When chalcopyrite CuAlSe2 (uniaxially strained by -1% along [001]) is calculated with HSE06, the calculated bandgap energy is 2.31 eV. When unstrained CuAlSe2 (chalcopyrite, I-42d) is measured, the band gap is 2.7 eV (298 K). We ran HSE06 on Ag3PO4 (space group P-43n) and found that its calculated bandgap energy is 1.80 eV.